Computed values

With DFT (r2SCAN), we obtain for CdMnTe2 in R3m, no. 160 (remark: not the ground state) a volume per atom of 33.7 Å3/atom.

Calculations on HfZrPdS6 in P1 with DFT (r2SCAN) yield an effective mass of electrons of 0.63 m0.

With DFT (PBEsol), we obtain for CaPdAs in P-6m2 a formation energy from the elements of -0.96 eV/atom.

With DFT (PBEsol), we obtain for Ba2Ag4InSi3 in P-4m2 a C33 of 106.0 GPa, a C44 of 40.51 GPa, a ν (Hill average) of 0.296, a polycrystalline longitudinal elastic wave velocity vl of 4.106 km s⁻¹, a transverse wave speed cT in a polycrystalline solid of 2.208 km s⁻¹ and a Debye temperature from elastic constants of 261.3 K.